Simulation summary

Q: What does r²SCAN give for a (100)-oriented surface of orthorhombic Au₂InSn (Pmn2₁) (t_film = 4.0 Å) (remark: doubtful: it includes the strain energy of another functional's geometry)?
A: The specific surface energy is 0.6 J m-2.

Q: What does LDA give for a (0001)-oriented surface of hexagonal Mn₃Sn (P6₃/mmc) (t_film = 8.6 Å) (remark: doubtful: it includes the strain energy of another functional's geometry)?
A: The specific surface energy is 2.4 J m-2.

Q: What does PBE give for a (010)-oriented surface of orthorhombic AgCuAl (Imm2) (t_film = 4.8 Å) (remark: doubtful: it includes the strain energy of another functional's geometry)?
A: The specific surface energy is 1.4 J m-2.

Q: What does PBEsol give for a (100)-oriented surface of monoclinic gallium(III) oxide (t_film = 17.9 Å)?
A: The specific surface energy is 0.6 J m-2.

Task: estimate the MACE-MPA-0+D3(BJ) (machine-learned potential) result for the (100) surface of SrCaTi2O6 (I-42m) (10.9 Å film).
Answer: specific surface energy 1.3 J m-2

Q: What does PBEsol+U give for a (100)-oriented surface of tetragonal ZrTiO₄ (zirconium titanate) (I4̄m2) (t_film = 7.8 Å) (remark: doubtful: it includes the strain energy of another functional's geometry)?
A: The specific surface energy is 0.7 J m-2.

Q: What does PBEsol give for a (001)-oriented surface of bcc iron (Im3̄m) (t_film = 12.7 Å)?
A: The specific surface energy is 3.1 J m-2.
In experiments on Fe (Im-3m), the mean surface energy is 1.95 J/m².

Q: What does PBE give for a (112̄0)-oriented surface of rhombohedral ZnSiSb₂ (R3m) (t_film = 10.7 Å)?
A: The specific surface energy is 0.4 J m-2.

Task: estimate the WC result for a (110)-oriented surface of zincblende iron mononitride (t_film = 6.0 Å).
Answer: specific surface energy 1.7 J m-2

Task: estimate the PBEsol result for a (110)-oriented surface of tetragonal InAlN₂ (I4̄2d) (t_film = 5.0 Å).
Answer: specific surface energy 2.0 J m-2

Q: What does r²SCAN give for a (100)-oriented surface of monoclinic YScInN₃ (C2/m) (t_film = 14.7 Å) (remark: doubtful: it includes the strain energy of another functional's geometry)?
A: The specific surface energy is 2.4 J m-2.

Q: What does PET-MAD-S 1.6 (machine-learned potential) give for a (112̄0)-oriented surface of rhombohedral Pb₂SSe (R3̄m) (t_film = 6.4 Å)?
A: The specific surface energy is 0.6 J m-2.

Task: estimate the MS2 result for a (001)-oriented surface of C54-titanium disilicide (t_film = 10.6 Å) (remark: doubtful: it includes the strain energy of another functional's geometry).
Answer: specific surface energy 2.1 J m-2

Task: estimate the PBEsol result for a (010)-oriented surface of orthorhombic RuNiGe₂ (Pmn2₁) (t_film = 11.3 Å) (remark: doubtful: it includes the strain energy of another functional's geometry).
Answer: specific surface energy 2.6 J m-2

Task: estimate the PET-OMAD-S (machine-learned potential) result for a (111)-oriented surface of fluorite-type AuGa₂ (t_film = 7.0 Å).
Answer: specific surface energy 0.6 J m-2

Q: What does PET-MAD-S 1.6 (machine-learned potential) give for a (110)-oriented surface of orthorhombic InGa₂P₃ (Cmc2₁) (t_film = 3.9 Å)?
A: The specific surface energy is 0.6 J m-2.